With r2SCAN+rVV10, we obtain for orthorhombic BaO3 (Aea2) a bulk elastic modulus of 58 GPa.